1. simple cubic tin, at p = 0.5 GPa: PW91 total density of states (TDOS) at E_F 0.596 states/eV per atom
2. orthorhombic PdAuSn8 (C222, orthorhombic), at p = 8 GPa: DFT (PBEsol) (remark: doubtful) total density of states (TDOS) at E_F 0.403 states/eV per atom
3. orthorhombic PtNiGe2 (Pmn2_1, orthorhombic), uniaxial ε_[001] = +3%, ε_⊥ = 0: DFT (PBEsol) total density of states (TDOS) at E_F 0.383 states/eV per atom
4. cubic Hf3NbC4 (Pm-3m, cubic): rev-vdW-DF2 total density of states (TDOS) at E_F 0.207 states/eV per atom